Calculated properties

| crystal | space group | functional | mean distance from Cd to its 8 nearest neighbours [Å] |
|---|---|---|---|
| Ir₃Ru₃Ti₃CdMg₂ | Imm2 | r²SCAN | 2.719 |
| La2Au4ZnCd3 | C222 | r²SCAN | 2.901 |